First-principles data

With HSE06, we obtain for the (101) face of Gd$_5$Y$_3$O$_{12}$ in I2$_1$2$_1$2$_1$ (outermost layer GdO$_2$, subsurface O, from the bulk band edges) an EA of 0.52 eV.
Calculations on the (20-1) surface of NiPt in C2/m (ending in Ni over Pt) with r2SCAN yield an out-of-plane displacement of outer nickel atoms (positive away from the slab centre) of -0.22 Å.
Calculations on Te$_{Sb}$ in alpha-sodium antimony disulfide with r²SCAN with HSE06 band edges yield a ZPL energy for hole capture by the 0 charge state of 0.79 eV, a lattice relaxation energy for hole capture by the 0 charge state of 0.76 eV, a mean phonon energy E$_{ph}$ for capture of a hole by the 0 charge state of 19 meV, a lower-bound estimate of the Huang–Rhys parameter S for hole trapping in charge state 0 of 40.0 and a classical NMP hole-capture barrier (initial charge state 0) of 0.00 eV.
Calculations on the (110) face of cobalt antimony sulfide (CoSbS) in P2$_1$3 (outermost layer 2 Sb, subsurface CoSbS) with r2SCAN yield a work function φ of 4.56 eV.